HSE06-D3(BJ)//r2SCAN+rVV10 gives the reaction O-SiH2Cl* + H2O → O-SiH2(OH)* + HCl (co-reactant's ligand exchange; following O-H* + SiH2Cl2 → O-SiH2Cl* + HCl; the grafted Si is bonded to one O of the surface) on a-InGaZnO₄ with 6.9 OH/nm² (cell cross-section 1.16 nm² parallel to the surface) (remark: not checked against measurements; one patch of a glass that a learned potential made) a precursor-state adsorption energy before reaction (negative = bound) of -0.73 eV and an E(separated products, best site found) − E(separated reactants) of -0.09 eV.

r2SCAN ΔSCF predicts that a Zn atom (neighbours O at 1.88, 1.98 and 2.01 Å; H at 1.68 Å; nearest metal Zn at 2.88 Å; 1.68 Å from the defect) at an O vacancy with two H 4.1 and 4.2 Å away (charge 0; as two H on metals; the missing O was bonded to 4 In; the metals nearest to the vacant site are In at 2.3 Å, In at 2.6 Å, In at 2.6 Å, In at 2.8 Å and Zn at 3.0 Å) in amorphous In-Zn oxide (In:Zn = 1:2) (remark: not checked against measurements; a learned potential made the glass) has a Zn 2p chemical shift in binding energy, referenced to the average of all Zn sites in the defect-free film of 0.03 eV.

harmonic transition-state theory on RPBE//rev-vdW-DF2 predicts that the step NH₃* + O* -> NH₂* + OH* over Sc/Si-terminated ScSi(010), axes c < a < b (remark: a lower minimum lies just before the saddle) has a log10 of the forward rate coefficient in s⁻¹ per surface site at 200 °C, for unit coverages of the reactants of 8.2, a log10 of the forward rate coefficient in s⁻¹ per surface site at 300 °C, for unit coverages of the reactants of 8.8 and a log10 of the forward rate coefficient in s⁻¹ per surface site at 400 °C, for unit coverages of the reactants of 9.2.

rev-vdW-DF2 gives subsurface interstitial O in stepped Ir(211) (15.1 O/nm² adlayer (11 per cell), weakest-bound atom placed in its most stable position at most 2.15 Å beneath the surface, all others adsorbed) an O height above the topmost atoms of the clean surface of -0.31 Å, a closest oxygen–iridium contact distance of 2.01 Å, a minimum separation between this O and the remaining O adatoms of 2.51 Å and a Bader charge of the oxygen atom of -0.89 e.